a single O adatom on Ru(10-10) | PBEsol | minimum adatom–Ru distance at the TS of the lowest-barrier hop: 1.91 angstrom | vertical distance above the clean surface's outermost atom at the saddle of the minimum-barrier hop: 1.08 angstrom | Bader charge at the saddle point of the lowest-barrier hop: -0.81 e | magnitude of the adatom's Hirshfeld magnetic moment (spin only) at the easiest hop's transition state: 0.00 μ_B